Computed values

DFT (LDA) gives Cs₂PoBrCl₅ (I4mm) (under biaxial strain of +3% in the (100) plane) a total energy per atom referenced to zero strain of 5.504 meV per atom and an average in-plane normal stress (+ tensile, − compressive) of 0.921 GPa.
DFT (LDA) gives ordered MgSnSe₁.₅Te₀.₅ (Cm) (-3% biaxial (100) strain at constant perpendicular cell length) a total energy per atom referenced to zero strain of 18.35 meV per atom and an average in-plane normal stress (+ tensile, − compressive) of -4.271 GPa.
SevenNet-0+D3(BJ) (machine-learned potential) predicts that Mg3Zn4S5Se2 (R3m) (+2.4% shear strain between [0001] and [11-20]) has a total energy per atom referenced to zero strain of 0.707 meV per atom and a τ of 0.435 GPa.
SOGGA predicts that ordered Cd₀.₄Zn₀.₆Te (I4̄m2) (+1.2% shear, axes [100] and [001]) has a total energy per atom referenced to zero strain of 0.340 meV per atom and a τ of 0.302 GPa.
CHGNet 0.3.0 (machine-learned potential) gives CaSr3S4 (P4/mmm) (+1.5% biaxial strain in the (100) plane) a total energy per atom referenced to zero strain of 2.320 meV per atom and an average in-plane normal stress (+ tensile, − compressive) of 0.891 GPa.
MACE-MPA-0 (machine-learned potential) gives MgHgSn2P4 (I-4) (-1.6% uniaxial strain along [001]) a total energy per atom referenced to zero strain of 0.792 meV per atom and a uniaxial stress (tension positive) of -0.623 GPa.
DFT-r2SCAN gives PbGe2Te3 (Cm) (-2% biaxial strain in the (001) plane) a total energy per atom referenced to zero strain of 19.01 meV per atom and an average in-plane normal stress (+ tensile, − compressive) of 1.250 GPa.
DFT (LDA) predicts that GaPO₄ (I4̄) (uniaxially strained by +1.5% along [110]) has a total energy per atom referenced to zero strain of 0.253 meV per atom and a uniaxial stress (tension positive) of 0.441 GPa.
r2SCAN+rVV10 gives ScIn2N3 (P-3m1) (-2.25% biaxial strain in the (0001) plane) a total energy per atom referenced to zero strain of 18.67 meV per atom and an average in-plane normal stress (+ tensile, − compressive) of -10.95 GPa.
vdW-DF3-opt2 predicts that Be2SSe (P-4m2) (+2% biaxial strain in the (100) plane) has a total energy per atom referenced to zero strain of 7.006 meV per atom and an average in-plane normal stress (+ tensile, − compressive) of 3.740 GPa.
DFT-PBEsol gives 2H delafossite AlAgO₂ (uniaxially strained by +3% along [0001]) a total energy per atom referenced to zero strain of 13.26 meV per atom and a uniaxial stress (tension positive) of 12.84 GPa.
MACE-MPA-0+D3(BJ) (machine-learned potential) gives Cd₃BeS₄ (P4̄3m) (under biaxial strain of +0.5% in the (001) plane) a total energy per atom referenced to zero strain of 0.203 meV per atom and an average in-plane normal stress (+ tensile, − compressive) of 0.297 GPa.
DFT-r2SCAN predicts that MgTa2O6 (P42/mnm) (-3% biaxial strain in the (001) plane) has a total energy per atom referenced to zero strain of 23.88 meV per atom and an average in-plane normal stress (+ tensile, − compressive) of -11.51 GPa.
MACE-MPA-0+D3(BJ) (machine-learned potential) predicts that trigonal Se (P3121) (+1.5% uniaxial strain along [1-100], other dimensions held) has a total energy per atom referenced to zero strain of 0.504 meV per atom and a uniaxial stress (tension positive) of 0.365 GPa.
AM05 predicts that K₅H₄F (R3̄m) (+3.6% shear, axes [0001] and [112̄0]) has a total energy per atom referenced to zero strain of 1.101 meV per atom and a τ of 0.443 GPa.
AM05 gives 3C-SiC (F4̄3m) (under biaxial strain of +1% in the (110) plane) a total energy per atom referenced to zero strain of 3.509 meV per atom and an average in-plane normal stress (+ tensile, − compressive) of 5.445 GPa.
HISS predicts that ordered TlAuSe₁.₅S₀.₅ (Amm2) (uniaxially strained by -1.2% along [010]) has a total energy per atom referenced to zero strain of 0.353 meV per atom and a uniaxial stress (tension positive) of -0.346 GPa.
PET-OMAD-S (machine-learned potential) gives ordered Cd₀.₂₅Hg₀.₇₅S₀.₂₅Te₀.₇₅ (Amm2) (under biaxial strain of +1.6% in the (001) plane) a total energy per atom referenced to zero strain of 1.370 meV per atom and an average in-plane normal stress (+ tensile, − compressive) of 0.422 GPa.
DFT-r2SCAN gives c-BN (+2.4% [001] uniaxial strain, lateral dimensions fixed) a total energy per atom referenced to zero strain of 8.183 meV per atom and a uniaxial stress (tension positive) of 19.16 GPa.
r2SCAN+D4 gives diamond (C) (uniaxially strained by +1.2% along [111]) a total energy per atom referenced to zero strain of 3.049 meV per atom and a uniaxial stress (tension positive) of 14.32 GPa.
MACE-MPA-0 (machine-learned potential) gives CdCu₂GeSeTe₃ (Cm) (under biaxial strain of +0.75% in the (001) plane) a total energy per atom referenced to zero strain of 0.501 meV per atom and an average in-plane normal stress (+ tensile, − compressive) of 0.379 GPa.
Hartree-Fock gives In5P4Sb (Cm) (+2% uniaxial strain along [100]) a total energy per atom referenced to zero strain of 4.161 meV per atom and a uniaxial stress (tension positive) of 2.361 GPa.
DFT-PBEsol gives GeTe₂ (Fdd2) (under biaxial strain of -3% in the (001) plane) a total energy per atom referenced to zero strain of 6.910 meV per atom and an average in-plane normal stress (+ tensile, − compressive) of -1.064 GPa.
BEEF-vdW predicts that ordered PbS₀.₂₅Se₀.₅Te₀.₂₅ (P2/m) (under biaxial strain of +1.6% in the (001) plane) has a total energy per atom referenced to zero strain of 3.088 meV per atom and an average in-plane normal stress (+ tensile, − compressive) of 0.984 GPa.